First-principles data

compound & space group & system & functional & remark & εzz (z normal to the (0001) plane) [%] \\
\hline
SnMgBr6 & R-3, #148 & biaxial ε∥ = -1.5%, (0001) plane & r2SCAN & - & 0.967 \\
GeSnS3Te & P3m1 & -1% biaxial strain in the (0001) plane & r2SCAN+D3(BJ) & doubtful: two programs disagree under rVV10 & 0.772 \\
Hg3MgS2Te2 & R3m, #160 & biaxial ε∥ = +2%, (0001) plane & r2SCAN & - & -1.641 \\
ZnCdSSe & P3m1, #156 & biaxial ε∥ = -1.6%, (0001) plane & HSE06 & - & 1.151 \\
AlGaNP & R3m, #160 & biaxial ε∥ = +0.5%, (0001) plane & r2SCAN & - & -0.216 \\
SnGeSeTe & R3m, #160 & biaxial ε∥ = +3%, (0001) plane & r2SCAN & - & -3.594 \\
NbYN2 & P63/mmc, #194 & biaxial ε∥ = +1.5%, (0001) plane & r2SCAN & - & -0.698 \\
TaZrTiSe6 & P3m1, #156 & biaxial ε∥ = +1.5%, (0001) plane & r2SCAN+rVV10 & - & -0.748 \\
TiPt2S2Se4 & P3m1 & -1% biaxial strain in the (0001) plane & r2SCAN+D3(BJ) & - & 1.639 \\
InGa2P3 & P3m1 & -1.6% biaxial strain in the (0001) plane & r2SCAN & - & 0.741 \\
TiCrSi3C5 & P3m1, #156 & biaxial ε∥ = -1%, (0001) plane & r2SCAN & - & 0.494 \\
Mo2TiSi2C5 & R3m, #160 & biaxial ε∥ = -1%, (0001) plane & r2SCAN & - & 0.693 \\
ordered ZnS0.5Se0.5 & P3m1, #156 & biaxial ε∥ = -0.5%, (0001) plane & r2SCAN & - & 0.269 \\
Sn3GeS2Se6 & P3m1, #156 & biaxial ε∥ = -0.8%, (0001) plane & r2SCAN+D3(BJ) & - & 0.648 \\
Ga3Co4Mn & R-3m, #166 & biaxial ε∥ = -3.6%, (0001) plane & r2SCAN & - & 2.640 \\
SnGe3C2 & P3m1 & +1.6% biaxial strain in the (0001) plane & r2SCAN & - & -0.548 \\
Rh5Mg & P-62m, #189 & biaxial ε∥ = -1%, (0001) plane & r2SCAN & - & 0.741 \\
ordered Cd0.5Hg0.5S & P3m1, #156 & biaxial ε∥ = -1.2%, (0001) plane & PBEsol & - & 1.134 \\
InGaTe2 & P3m1 & +1.2% biaxial strain in the (0001) plane & r2SCAN+D3(BJ) & - & -0.860 \\
CsWBr6 & R-3m & +1.5% biaxial strain in the (0001) plane & r2SCAN & - & -0.485 \\
MgZn4S4Se & R3m & +1% biaxial strain in the (0001) plane & r2SCAN & - & -0.631 \\
Cd5Sn3Se8 & R-3m & -1.5% biaxial strain in the (0001) plane & r2SCAN & - & 1.521 \\
LaFClI & R3m, #160 & biaxial ε∥ = +1.5%, (0001) plane & HSE06+D3 & - & -0.967 \\
Al4SiC4 & P63mc, #186 & biaxial ε∥ = +1.5%, (0001) plane & HSE06 & - & -0.402 \\